rhombohedral BiAlO3(11-20) slab, thickness t = 8.1 Å | GGA-PBEsol | ionisation energy: 5.35 eV
InGaTe2, substitutional mercury on the gallium site (Hg_Ga) in a sheet, 1 in every 9 substituted | HSE06 hybrid DFT | EA: 5.21 eV